{"compound": "gas-phase abstraction Ru(PhEt)(chd) + CH3 → Ru(cyclo[C(CHCH3)CHCHCHCHCH])(chd) + CH4", "system": "PhEt: ethylbenzene, chd: 1,3-cyclohexadiene", "method": "transition-state theory with Eckart tunneling on PW6B95-D3(BJ)//ωB97X-D3(BJ)", "remark": "not checked against measurements", "log10 k at 100 °C (high-pressure limit, k in cm³ molecule⁻¹ s⁻¹)": -16.8, "log10 k at 200 °C (high-pressure limit, k in cm³ molecule⁻¹ s⁻¹)": -16.2, "log10 k at 300 °C (high-pressure limit, k in cm³ molecule⁻¹ s⁻¹)": -15.7, "log10 k at 400 °C (high-pressure limit, k in cm³ molecule⁻¹ s⁻¹)": -15.3}
{"compound": "the gas-phase reaction Mo(CO)5 + SiH3OH → MoH(OSiH3)(CO)5", "system": "second reactant: a molecular model of a lone silanol, in its smallest model; surface modeled: silica", "method": "transition-state theory with Eckart tunneling on PW6B95-D3(BJ)//ωB97X-D3(BJ)", "remark": "not checked against measurements", "log10 k at 100 °C (high-pressure limit, k in cm³ molecule⁻¹ s⁻¹)": -26.8, "log10 k at 200 °C (high-pressure limit, k in cm³ molecule⁻¹ s⁻¹)": -24.2, "log10 k at 300 °C (high-pressure limit, k in cm³ molecule⁻¹ s⁻¹)": -22.4, "log10 k at 400 °C (high-pressure limit, k in cm³ molecule⁻¹ s⁻¹)": -21.2}
{"compound": "addition WO2Cl2(g) + SiH4(g) → WH(O)(SiH3O)Cl2(g)", "method": "transition-state theory with Eckart tunneling on r2SCAN-D4//ωB97X-D3(BJ)", "remark": "not checked against measurements; may be far slower at low pressure", "log10 k at 100 °C (high-pressure limit, k in cm³ molecule⁻¹ s⁻¹)": -22.1, "log10 k at 200 °C (high-pressure limit, k in cm³ molecule⁻¹ s⁻¹)": -20.2, "log10 k at 300 °C (high-pressure limit, k in cm³ molecule⁻¹ s⁻¹)": -19.0, "log10 k at 400 °C (high-pressure limit, k in cm³ molecule⁻¹ s⁻¹)": -18.1}
{"compound": "the gas-phase addition CrO2Cl2 + H2O → CrO(OH)2Cl2", "method": "transition-state theory with Eckart tunneling on r2SCAN-D4//ωB97X-D3(BJ)", "remark": "not checked against measurements; may be far slower at low pressure", "log10 k at 100 °C (high-pressure limit, k in cm³ molecule⁻¹ s⁻¹)": -28.6, "log10 k at 200 °C (high-pressure limit, k in cm³ molecule⁻¹ s⁻¹)": -25.5, "log10 k at 300 °C (high-pressure limit, k in cm³ molecule⁻¹ s⁻¹)": -23.5, "log10 k at 400 °C (high-pressure limit, k in cm³ molecule⁻¹ s⁻¹)": -22.0}
{"compound": "In(CH3)3 + SiH2Cl2 → In(SiHCl2)(CH3)2 + CH4 (silylation, gas phase)", "method": "transition-state theory with Eckart tunneling on ωB97M-V//ωB97X-D3(BJ)", "remark": "not checked against measurements", "log10 k at 100 °C (high-pressure limit, k in cm³ molecule⁻¹ s⁻¹)": -34.7, "log10 k at 200 °C (high-pressure limit, k in cm³ molecule⁻¹ s⁻¹)": -30.7, "log10 k at 300 °C (high-pressure limit, k in cm³ molecule⁻¹ s⁻¹)": -27.9, "log10 k at 400 °C (high-pressure limit, k in cm³ molecule⁻¹ s⁻¹)": -26.0}
{"compound": "gas-phase ligand-exchange reaction RhCl(CO)2 + SiH2I2 → RhI(CO)2 + SiH2ClI", "method": "transition-state theory with Eckart tunneling on r2SCAN-D4//ωB97X-D3(BJ)", "remark": "not checked against measurements; overstated, as the saddle lies below the reactants", "log10 k at 100 °C (high-pressure limit, k in cm³ molecule⁻¹ s⁻¹)": -9.7, "log10 k at 200 °C (high-pressure limit, k in cm³ molecule⁻¹ s⁻¹)": -10.1, "log10 k at 300 °C (high-pressure limit, k in cm³ molecule⁻¹ s⁻¹)": -11.0, "log10 k at 400 °C (high-pressure limit, k in cm³ molecule⁻¹ s⁻¹)": -11.7}
{"compound": "PtCl2(CO)2 + Si2H6 → Pt(SiH3)Cl(CO)2 + SiH3Cl (silylation, gas phase)", "method": "transition-state theory with Eckart tunneling on r2SCAN-D4//ωB97X-D3(BJ)", "remark": "not checked against measurements; a far lower saddle may exist", "log10 k at 100 °C (high-pressure limit, k in cm³ molecule⁻¹ s⁻¹)": -30.6, "log10 k at 200 °C (high-pressure limit, k in cm³ molecule⁻¹ s⁻¹)": -27.2, "log10 k at 300 °C (high-pressure limit, k in cm³ molecule⁻¹ s⁻¹)": -25.0, "log10 k at 400 °C (high-pressure limit, k in cm³ molecule⁻¹ s⁻¹)": -23.4}
{"compound": "addition VOCl3(g) + CH3OH(g) → V(CH3O)(OH)Cl3(g)", "method": "transition-state theory with Eckart tunneling on PBE0-D3(BJ)//ωB97X-D3(BJ)", "remark": "not checked against measurements; may be far slower at low pressure", "log10 k at 100 °C (high-pressure limit, k in cm³ molecule⁻¹ s⁻¹)": -29.0, "log10 k at 200 °C (high-pressure limit, k in cm³ molecule⁻¹ s⁻¹)": -26.0, "log10 k at 300 °C (high-pressure limit, k in cm³ molecule⁻¹ s⁻¹)": -24.0, "log10 k at 400 °C (high-pressure limit, k in cm³ molecule⁻¹ s⁻¹)": -22.5}
{"compound": "TaI5 + CH3OH → Ta(CH3O)I4 + HI (gas-phase protonolysis)", "method": "transition-state theory with Eckart tunneling on PW6B95-D3(BJ)//ωB97X-D3(BJ)", "remark": "the same calculation in ωB97M-V missed its lab check on rates", "log10 k at 100 °C (high-pressure limit, k in cm³ molecule⁻¹ s⁻¹)": -14.3, "log10 k at 200 °C (high-pressure limit, k in cm³ molecule⁻¹ s⁻¹)": -14.2, "log10 k at 300 °C (high-pressure limit, k in cm³ molecule⁻¹ s⁻¹)": -14.2, "log10 k at 400 °C (high-pressure limit, k in cm³ molecule⁻¹ s⁻¹)": -14.1}
{"compound": "the gas-phase protolysis TiI4 + HCOOH → Ti(HCOO)I3 + HI", "method": "transition-state theory with Eckart tunneling on ωB97M-V//ωB97X-D3(BJ)", "remark": "this method missed its lab check on rates", "log10 k at 100 °C (high-pressure limit, k in cm³ molecule⁻¹ s⁻¹)": -17.8, "log10 k at 200 °C (high-pressure limit, k in cm³ molecule⁻¹ s⁻¹)": -16.9, "log10 k at 300 °C (high-pressure limit, k in cm³ molecule⁻¹ s⁻¹)": -16.3, "log10 k at 400 °C (high-pressure limit, k in cm³ molecule⁻¹ s⁻¹)": -15.8}
{"compound": "the gas-phase ligand exchange MoCp(CO)2(NO) + AlH3 → MoH(CO)2(NO) + AlH2Cp", "method": "transition-state theory with Eckart tunneling on ωB97M-V//ωB97X-D3(BJ)", "remark": "not checked against measurements; in ωB97M-V at 300 °C it's limited by the products' separation, so only an upper bound; one step's saddle wasn't found in DFT", "log10 k at 100 °C (high-pressure limit, k in cm³ molecule⁻¹ s⁻¹)": -38.5, "log10 k at 200 °C (high-pressure limit, k in cm³ molecule⁻¹ s⁻¹)": -31.7, "log10 k at 300 °C (high-pressure limit, k in cm³ molecule⁻¹ s⁻¹)": -27.3, "log10 k at 400 °C (high-pressure limit, k in cm³ molecule⁻¹ s⁻¹)": -24.2}
{"compound": "gas-phase reaction WF6 + Si(OOH)(OSiH3)3 → W(OOSi(OSiH3)3)F5 + HF", "system": "second reactant: a molecular model of a hydroperoxide; surface modeled: silica", "method": "transition-state theory with Eckart tunneling on ωB97M-V//ωB97X-D3(BJ)", "remark": "not checked against measurements", "log10 k at 100 °C (high-pressure limit, k in cm³ molecule⁻¹ s⁻¹)": -26.5, "log10 k at 200 °C (high-pressure limit, k in cm³ molecule⁻¹ s⁻¹)": -24.3, "log10 k at 300 °C (high-pressure limit, k in cm³ molecule⁻¹ s⁻¹)": -22.9, "log10 k at 400 °C (high-pressure limit, k in cm³ molecule⁻¹ s⁻¹)": -21.9}
{"compound": "the gas-phase ligand exchange Nb((CH3)3CN)(N(CH3)2)3 + AlH3 → NbH((CH3)3CN)(N(CH3)2)2 + AlH2(N(CH3)2)", "method": "transition-state theory with Eckart tunneling on ωB97M-V//ωB97X-D3(BJ)", "remark": "not checked against measurements; in ωB97M-V at 300 °C it's limited by collisions, so only an upper bound; overstated, as the saddle lies below the reactants; the pair may be trapped as a complex", "log10 k at 100 °C (high-pressure limit, k in cm³ molecule⁻¹ s⁻¹)": -9.4, "log10 k at 200 °C (high-pressure limit, k in cm³ molecule⁻¹ s⁻¹)": -9.3, "log10 k at 300 °C (high-pressure limit, k in cm³ molecule⁻¹ s⁻¹)": -9.3, "log10 k at 400 °C (high-pressure limit, k in cm³ molecule⁻¹ s⁻¹)": -9.2}
{"compound": "the gas-phase protolysis Cu(hfac)(vtms) + HCl → Cu(vtms)Cl + Hhfac", "system": "Hhfac: hexafluoroacetylacetone (enol), hfac: hexafluoroacetylacetonate, vtms: vinyltrimethylsilane, SiC5H12", "method": "transition-state theory with Eckart tunneling on PBE0-D3(BJ)//ωB97X-D3(BJ)", "remark": "the same calculation in ωB97M-V missed its lab check on rates", "log10 k at 100 °C (high-pressure limit, k in cm³ molecule⁻¹ s⁻¹)": -13.8, "log10 k at 200 °C (high-pressure limit, k in cm³ molecule⁻¹ s⁻¹)": -13.8, "log10 k at 300 °C (high-pressure limit, k in cm³ molecule⁻¹ s⁻¹)": -13.8, "log10 k at 400 °C (high-pressure limit, k in cm³ molecule⁻¹ s⁻¹)": -13.8}
{"compound": "gas-phase reaction WF6 + Si(CH3)(OSiH3)3 → W(CH3)F5 + SiF(OSiH3)3", "system": "second reactant: a molecular model of a methyl; surface modeled: a low-k organosilicate", "method": "transition-state theory with Eckart tunneling on r2SCAN-D4//ωB97X-D3(BJ)", "remark": "not checked against measurements", "log10 k at 100 °C (high-pressure limit, k in cm³ molecule⁻¹ s⁻¹)": -46.2, "log10 k at 200 °C (high-pressure limit, k in cm³ molecule⁻¹ s⁻¹)": -39.9, "log10 k at 300 °C (high-pressure limit, k in cm³ molecule⁻¹ s⁻¹)": -35.7, "log10 k at 400 °C (high-pressure limit, k in cm³ molecule⁻¹ s⁻¹)": -32.8}
{"compound": "gas-phase protolysis Ni(CH2CHCH2)Cp + HCl → NiCpCl + CH3CHCH2", "method": "transition-state theory with Eckart tunneling on PBE0-D3(BJ)//ωB97X-D3(BJ)", "remark": "the same calculation in ωB97M-V missed its lab check on rates; needs a change of spin, so may be far slower", "log10 of the high-pressure rate constant k∞ (cm³ molecule⁻¹ s⁻¹) on the triplet potential energy surface at T = 100 °C": -20.6, "log10 of the high-pressure rate constant k∞ (cm³ molecule⁻¹ s⁻¹) on the triplet potential energy surface at T = 200 °C": -18.7, "log10 of the high-pressure rate constant k∞ (cm³ molecule⁻¹ s⁻¹) on the triplet potential energy surface at T = 300 °C": -17.4, "log10 of the high-pressure rate constant k∞ (cm³ molecule⁻¹ s⁻¹) on the triplet potential energy surface at T = 400 °C": -16.5}
{"compound": "the gas-phase reaction Hf(N(CH3)2)3Cp + SiH3NHSiH3 → Hf(N(SiH3)2)(N(CH3)2)3 + CpH", "system": "second reactant: a molecular model of an imide bridge; surface modeled: silicon nitride", "method": "transition-state theory with Eckart tunneling on r2SCAN-D4//ωB97X-D3(BJ)", "remark": "not checked against measurements", "log10 k at 100 °C (high-pressure limit, k in cm³ molecule⁻¹ s⁻¹)": -28.7, "log10 k at 200 °C (high-pressure limit, k in cm³ molecule⁻¹ s⁻¹)": -26.2, "log10 k at 300 °C (high-pressure limit, k in cm³ molecule⁻¹ s⁻¹)": -24.5, "log10 k at 400 °C (high-pressure limit, k in cm³ molecule⁻¹ s⁻¹)": -23.3}
{"compound": "addition WOF4(g) + BH3(g) → WH(BH2O)F4(g)", "method": "transition-state theory with Eckart tunneling on PBE0-D3(BJ)//ωB97X-D3(BJ)", "remark": "not checked against measurements; overstated, as the saddle lies below the reactants; may be far slower at low pressure", "log10 k at 100 °C (high-pressure limit, k in cm³ molecule⁻¹ s⁻¹)": -12.5, "log10 k at 200 °C (high-pressure limit, k in cm³ molecule⁻¹ s⁻¹)": -12.6, "log10 k at 300 °C (high-pressure limit, k in cm³ molecule⁻¹ s⁻¹)": -12.6, "log10 k at 400 °C (high-pressure limit, k in cm³ molecule⁻¹ s⁻¹)": -12.6}
{"compound": "gas-phase ligand exchange Cu(iPr-amd) + SiH2Cl2 → CuCl + SiH2ClN(C(CH3)(NCH(CH3)2))(CH(CH3)2)", "system": "iPr-amd: N,N'-diisopropylacetamidinate", "method": "transition-state theory with Eckart tunneling on PW6B95-D3(BJ)//ωB97X-D3(BJ)", "remark": "not checked against measurements; a lower saddle may exist; overstated, as the saddle lies below the reactants; the pair may be trapped as a complex", "log10 k at 100 °C (high-pressure limit, k in cm³ molecule⁻¹ s⁻¹)": -10.4, "log10 k at 200 °C (high-pressure limit, k in cm³ molecule⁻¹ s⁻¹)": -11.6, "log10 k at 300 °C (high-pressure limit, k in cm³ molecule⁻¹ s⁻¹)": -12.4, "log10 k at 400 °C (high-pressure limit, k in cm³ molecule⁻¹ s⁻¹)": -12.9}
{"compound": "formation of RhH(CH2CHCH2)(OH)(CO) from Rh(CH2CHCH2)(CO) and H2O by gas-phase oxidative addition", "method": "transition-state theory with Eckart tunneling on PBE0-D3(BJ)//ωB97X-D3(BJ)", "remark": "the same calculation in ωB97M-V missed its lab check on rates; may be far slower at low pressure", "log10 k at 100 °C (high-pressure limit, k in cm³ molecule⁻¹ s⁻¹)": -20.7, "log10 k at 200 °C (high-pressure limit, k in cm³ molecule⁻¹ s⁻¹)": -19.2, "log10 k at 300 °C (high-pressure limit, k in cm³ molecule⁻¹ s⁻¹)": -18.2, "log10 k at 400 °C (high-pressure limit, k in cm³ molecule⁻¹ s⁻¹)": -17.5}
{"compound": "gas-phase ligand-exchange reaction GeCl4 + SiH3N(CH3)2 → GeCl3N(CH3)2 + SiH3Cl", "method": "transition-state theory with Eckart tunneling on CCSD(T)//ωB97X-D3(BJ)", "remark": "not checked against measurements; part of the path wasn't followed, so the barrier may be higher; its basis overbinds saddles with such heavy atoms, so the barrier is probably too low", "log10 k at 100 °C (high-pressure limit, k in cm³ molecule⁻¹ s⁻¹)": -23.9, "log10 k at 200 °C (high-pressure limit, k in cm³ molecule⁻¹ s⁻¹)": -22.2, "log10 k at 300 °C (high-pressure limit, k in cm³ molecule⁻¹ s⁻¹)": -21.1, "log10 k at 400 °C (high-pressure limit, k in cm³ molecule⁻¹ s⁻¹)": -20.3}
{"compound": "gas-phase ligand exchange via proton transfer WCl6 + CH3CH(CH3)OH → W(CH3CH(CH3)O)Cl5 + HCl", "method": "transition-state theory with Eckart tunneling on ωB97M-V//ωB97X-D3(BJ) (ωB97X-V for some structures)", "remark": "this method missed its lab check on rates", "log10 k at 100 °C (high-pressure limit, k in cm³ molecule⁻¹ s⁻¹)": -22.8, "log10 k at 200 °C (high-pressure limit, k in cm³ molecule⁻¹ s⁻¹)": -21.2, "log10 k at 300 °C (high-pressure limit, k in cm³ molecule⁻¹ s⁻¹)": -20.0, "log10 k at 400 °C (high-pressure limit, k in cm³ molecule⁻¹ s⁻¹)": -19.2}
{"compound": "gas-phase ligand-exchange reaction WCl6 + SiH(CH3)3 → WHCl5 + SiCl(CH3)3", "method": "transition-state theory with Eckart tunneling on r2SCAN-D4//ωB97X-D3(BJ)", "remark": "not checked against measurements; part of the path wasn't followed, so the barrier may be higher", "log10 k at 100 °C (high-pressure limit, k in cm³ molecule⁻¹ s⁻¹)": -24.5, "log10 k at 200 °C (high-pressure limit, k in cm³ molecule⁻¹ s⁻¹)": -22.4, "log10 k at 300 °C (high-pressure limit, k in cm³ molecule⁻¹ s⁻¹)": -20.9, "log10 k at 400 °C (high-pressure limit, k in cm³ molecule⁻¹ s⁻¹)": -19.9}
{"compound": "SiCl4 + H2O2 → SiCl3OOH + HCl (gas-phase protonolysis)", "method": "transition-state theory with Eckart tunneling on CCSD(T)//ωB97X-D3(BJ)", "remark": "the same calculation in ωB97M-V missed its lab check on rates", "log10 k at 100 °C (high-pressure limit, k in cm³ molecule⁻¹ s⁻¹)": -29.2, "log10 k at 200 °C (high-pressure limit, k in cm³ molecule⁻¹ s⁻¹)": -25.9, "log10 k at 300 °C (high-pressure limit, k in cm³ molecule⁻¹ s⁻¹)": -23.7, "log10 k at 400 °C (high-pressure limit, k in cm³ molecule⁻¹ s⁻¹)": -22.2}
{"compound": "gas-phase reaction Al(CH3)3 + Si(OCH3)(OSiH3)3 → Al(OSi(OSiH3)3)(CH3)2 + C2H6", "system": "second reactant: a molecular model of a methoxy group; surface modeled: silica", "method": "transition-state theory with Eckart tunneling on r2SCAN-D4//ωB97X-D3(BJ)", "remark": "not checked against measurements", "log10 k at 100 °C (high-pressure limit, k in cm³ molecule⁻¹ s⁻¹)": -36.0, "log10 k at 200 °C (high-pressure limit, k in cm³ molecule⁻¹ s⁻¹)": -31.7, "log10 k at 300 °C (high-pressure limit, k in cm³ molecule⁻¹ s⁻¹)": -28.9, "log10 k at 400 °C (high-pressure limit, k in cm³ molecule⁻¹ s⁻¹)": -26.8}
{"compound": "the gas-phase protolysis TaCl5 + HN(CH3)2 → Ta(N(CH3)2)Cl4 + HCl", "method": "transition-state theory with Eckart tunneling on CCSD(T)//ωB97X-D3(BJ)", "remark": "the same calculation in ωB97M-V missed its lab check on rates; the pair may be trapped as a complex; its basis overbinds saddles with such heavy atoms, so the barrier is probably too low", "log10 k at 100 °C (high-pressure limit, k in cm³ molecule⁻¹ s⁻¹)": -18.4, "log10 k at 200 °C (high-pressure limit, k in cm³ molecule⁻¹ s⁻¹)": -17.5, "log10 k at 300 °C (high-pressure limit, k in cm³ molecule⁻¹ s⁻¹)": -16.9, "log10 k at 400 °C (high-pressure limit, k in cm³ molecule⁻¹ s⁻¹)": -16.4}
{"compound": "gas-phase protolysis Al(CH3CH(CH3)O)(CH3)2 + HCl → Al(CH3CH(CH3)O)(CH3)Cl + CH4", "method": "transition-state theory with Eckart tunneling on CCSD(T)//ωB97X-D3(BJ)", "remark": "the same calculation in ωB97M-V missed its lab check on rates", "log10 k at 100 °C (high-pressure limit, k in cm³ molecule⁻¹ s⁻¹)": -16.4, "log10 k at 200 °C (high-pressure limit, k in cm³ molecule⁻¹ s⁻¹)": -15.9, "log10 k at 300 °C (high-pressure limit, k in cm³ molecule⁻¹ s⁻¹)": -15.5, "log10 k at 400 °C (high-pressure limit, k in cm³ molecule⁻¹ s⁻¹)": -15.2}
{"compound": "gas-phase reaction Si(CH3)3(NHSi(CH3)3) + cyclo[NHSiH2NHSiH2] → Si(CH3)3(cyclo[NSiH2NHSiH2]) + Si(CH3)3(NH2)", "system": "second reactant: a molecular model of a silazane ring of two Si; surface modeled: silicon nitride", "method": "transition-state theory with Eckart tunneling on ωB97M-V//ωB97X-D3(BJ)", "remark": "not checked against measurements; a structure keeps a stray imaginary mode", "log10 k at 100 °C (high-pressure limit, k in cm³ molecule⁻¹ s⁻¹)": -36.5, "log10 k at 200 °C (high-pressure limit, k in cm³ molecule⁻¹ s⁻¹)": -32.3, "log10 k at 300 °C (high-pressure limit, k in cm³ molecule⁻¹ s⁻¹)": -29.5, "log10 k at 400 °C (high-pressure limit, k in cm³ molecule⁻¹ s⁻¹)": -27.6}
{"compound": "the gas-phase ligand exchange Mo(CH2CHCH2)Cp(CO)2 + Zn(C2H5)2 → Mo(C2H5)Cp(CO)2 + Zn(CH2CHCH2)(C2H5)", "method": "transition-state theory with Eckart tunneling on ωB97M-V//ωB97X-D3(BJ)", "remark": "not checked against measurements", "log10 k at 100 °C (high-pressure limit, k in cm³ molecule⁻¹ s⁻¹)": -32.9, "log10 k at 200 °C (high-pressure limit, k in cm³ molecule⁻¹ s⁻¹)": -29.4, "log10 k at 300 °C (high-pressure limit, k in cm³ molecule⁻¹ s⁻¹)": -27.1, "log10 k at 400 °C (high-pressure limit, k in cm³ molecule⁻¹ s⁻¹)": -25.5}
{"compound": "gas-phase reaction MoO2Br2 + C6H5OH → MoO2(OC6H5)Br + HBr", "system": "second reactant: a molecular model of a phenolic hydroxyl; surface modeled: an oxidised carbon mask, or a resist", "method": "transition-state theory with Eckart tunneling on ωB97M-V//ωB97X-D3(BJ)", "remark": "not checked against measurements", "log10 k at 100 °C (high-pressure limit, k in cm³ molecule⁻¹ s⁻¹)": -22.1, "log10 k at 200 °C (high-pressure limit, k in cm³ molecule⁻¹ s⁻¹)": -20.7, "log10 k at 300 °C (high-pressure limit, k in cm³ molecule⁻¹ s⁻¹)": -19.8, "log10 k at 400 °C (high-pressure limit, k in cm³ molecule⁻¹ s⁻¹)": -19.1}
{"compound": "gas-phase reaction Hf(CH3)2Cp2 + HOSiH2OSiH2OH → Hf(OSiH2OSiH2OH)(CH3)Cp2 + CH4", "system": "path: proton relay through the neighboring OH; second reactant: a molecular model of a pair of neighbouring silanols; surface modeled: silica", "method": "transition-state theory with Eckart tunneling on PW6B95-D3(BJ)//ωB97X-D3(BJ)", "remark": "not checked against measurements; the direct proton transfer may be lower", "log10 k at 100 °C (high-pressure limit, k in cm³ molecule⁻¹ s⁻¹)": -17.9, "log10 k at 200 °C (high-pressure limit, k in cm³ molecule⁻¹ s⁻¹)": -17.9, "log10 k at 300 °C (high-pressure limit, k in cm³ molecule⁻¹ s⁻¹)": -17.9, "log10 k at 400 °C (high-pressure limit, k in cm³ molecule⁻¹ s⁻¹)": -17.8}
{"compound": "gas-phase ligand-exchange reaction MoCl4 + Si2H6 → MoHCl3 + SiH3SiH2Cl", "method": "transition-state theory with Eckart tunneling on PBE0-D3(BJ)//ωB97X-D3(BJ)", "remark": "not checked against measurements", "log10 k at 100 °C (high-pressure limit, k in cm³ molecule⁻¹ s⁻¹)": -25.8, "log10 k at 200 °C (high-pressure limit, k in cm³ molecule⁻¹ s⁻¹)": -23.2, "log10 k at 300 °C (high-pressure limit, k in cm³ molecule⁻¹ s⁻¹)": -21.6, "log10 k at 400 °C (high-pressure limit, k in cm³ molecule⁻¹ s⁻¹)": -20.4}